First-principles data

* D019 Fe3Ga [P63/mmc], Cd substituting for Ga, 1 in 6: MACE-MPA-0 (machine-learned potential) substitution energy 1.78 eV
* thortveitite-type indium digermanate [C2/m, No. 12], gallium replacing germanium ($\mathrm{Ga_{Ge}}$), on 1 of 6 sublattice sites: PET-OMat-S (machine-learned potential) substitution energy 1.36 eV
* cristobalite-type BPO4 [I-4], Ge substituting for B, 1 in 5: vdW-DF-cx (remark: doubtful: it includes the strain energy of another functional's geometry) substitution energy 4.77 eV
* 3C-carborundum [F$\bar{4}$3m, No. 216], boron replacing silicon ($\mathrm{B_{Si}}$), on 1 of 27 sublattice sites: DFT (PBEsol) (remark: doubtful: it includes the strain energy of another functional's geometry) substitution energy 2.48 eV
* In5AlN6 [P3m1], S substituting for N (site 6 of 6), 1 in 18: r2SCAN meta-GGA (remark: doubtful: it includes the strain energy of another functional's geometry) substitution energy 0.05 eV
* B$_2$NP [R3m, No. 160], germanium replacing boron ($\mathrm{Ge_{B}}$) (next to 1 N), on 1 of 26 sublattice sites: DFT (PBEsol) substitution energy 5.44 eV
* As$_2$PdPtSr [Cmme, No. 67], silver replacing platinum ($\mathrm{Ag_{Pt}}$), on 1 of 6 sublattice sites: SCAN (remark: doubtful: it includes the strain energy of another functional's geometry) substitution energy 1.51 eV
* ordered Ge$_{1.5}$Si$_{1.5}$N$_4$ [C2, No. 5], oxygen replacing nitrogen ($\mathrm{O_{N}}$) (site 2 of 4), on 1 of 16 sublattice sites: DFT (PBEsol) substitution energy -0.59 eV